First-principles data

At the ωB97M-V/C-PCM//B3LYP-D4 level, hydrolytic cleavage of the indium–phosphorus bond of the InP model compound In(OH)<sub>2</sub>(H<sub>2</sub>O)-PH<sub>2</sub> facilitated by aqueous NH<sub>3</sub> (3 further explicit waters, etchant at 1 mol/L, hydrolysis) (remark: this method missed its lab check; the metal has fewer neighbors than in many solids, so may react far more easily than its film; the metal may hold too few waters; ωB97M-V's barriers on metals are below measured ones) shows a lg(k/s⁻¹) per bond from Eyring theory at 25 °C and c(etchant) = 1 mol/L of -6.6. At the ωB97M-V/C-PCM//B3LYP-D4 level, silicon–oxygen bond rupture by the combined action of HF and HCl in water for the Si(CH<sub>3</sub>)<sub>2</sub>(OH)–OSiH<sub>3</sub> cluster representing a low-k organosilicate (3 further explicit waters, etchant at 1 mol/L, its parts already together, associative path) (remark: this method missed its lab check; the change with temperature is unreliable) shows a log10(k<sub>Eyring</sub>/s⁻¹) per bond at 80 °C with 1 mol/L pre-associated etchant of 1.8. At the PBE0-D3(BJ)/SMD//B3LYP-D4 level, neutral Ta–O bond hydrolysis in TaO(OH)<sub>2</sub>–OTaO(OH)<sub>2</sub> (Ta<sub>2</sub>O<sub>5</sub> cluster model) in water (2 further explicit waters, in pure water, hydrolysis) (remark: this method missed its lab check; the change with temperature is unreliable; rough, as its top isn't a saddle; the metal has fewer neighbors than in many solids, so may react far more easily than its film; the metal may hold too few waters; ωB97M-V's barriers on metals are below measured ones; forms with a further bridge, which can be much lower, were left out) shows a log10(k<sub>Eyring</sub>/s⁻¹) per bond at 80 °C in pure water of 5.9 and a log10(k<sub>Eyring</sub>/s⁻¹) per bond at 160 °C in pure water of 7.2. At the r²SCAN-D4/SMD//B3LYP-D4 level, hydrolytic cleavage of the silicon–nitrogen bond of the SiCN model compound Si(CH<sub>3</sub>)(NH<sub>2</sub>)<sub>2</sub>-NHSiH<sub>3</sub> facilitated by aqueous NH<sub>3</sub> (3 further explicit waters, etchant at 1 mol/L, associative path) (remark: this method missed its lab check; the change with temperature is unreliable; ωB97M-V's Si-N barriers are far below those from measured etch rates) shows a lg(k/s⁻¹) per bond from Eyring theory at 80 °C and c(etchant) = 1 mol/L of 1.4. According to PBE0-D3(BJ)/SMD//B3LYP-D4, the aqueous cleavage of the Si-B bond of SiF3-BH3⁻ (a cluster model of boron-doped silicon) by OH⁻ (3 further explicit waters, etchant at 1 mol/L, associative path) (remark: this method missed its lab check; the change with temperature is unreliable; continuum solvation is poor at so high a charge) has a lg(k/s⁻¹) per bond from Eyring theory at 80 °C and c(etchant) = 1 mol/L of -5.6. According to PBE0-D3(BJ)/SMD//B3LYP-D4, the aqueous cleavage of the Zn-O bond of Zn(OH)(H2O)2-OIn(OH)2(H2O) (a cluster model of an oxide of In, Ga, Zn or Sn, such as IGZO or ITO) by water (3 further explicit waters, in pure water, hydrolysis) (remark: this method missed its lab check; the change with temperature is unreliable; the metal has fewer neighbors than in many solids, so may react far more easily than its film; the metal may hold too few waters; ωB97M-V's barriers on metals are below measured ones; forms with a further bridge, which can be much lower, were left out) has a log10(k<sub>Eyring</sub>/s⁻¹) per bond at 80 °C in pure water of 6.5 and a log10(k<sub>Eyring</sub>/s⁻¹) per bond at 160 °C in pure water of 6.6. According to PBE0-D3(BJ)/SMD//B3LYP-D4, neutral Zr–O bond hydrolysis in Zr(OH)<sub>3</sub>–OZr(OH)<sub>3</sub> (ZrO<sub>2</sub> cluster model) in water (no further explicit waters, etchant at 1 mol/L, hydrolysis) (remark: this method missed its lab check; the change with temperature is unreliable; the metal has fewer neighbors than in many solids, so may react far more easily than its film; the metal may hold too few waters; ωB97M-V's barriers on metals are below measured ones; forms with a further bridge, which can be much lower, were left out) has a log10(k<sub>Eyring</sub>/s⁻¹) per bond at 80 °C in pure water of 4.9 and a log10(k<sub>Eyring</sub>/s⁻¹) per bond at 160 °C in pure water of 6.2. At the r²SCAN-D4/SMD//B3LYP-D4 level, the Si-Si bond-cleavage reaction of SiH<sub>2</sub>(NH<sub>2</sub>)-SiH<sub>3</sub> with HF<sub>2</sub>⁻ in aqueous medium (Si-rich silicon nitride cluster model) (3 further explicit waters, etchant at 1 mol/L, associative path) (remark: this method missed its lab check; the change with temperature is unreliable) shows a lg(k/s⁻¹) per bond from Eyring theory at 80 °C and c(etchant) = 1 mol/L of 6.1.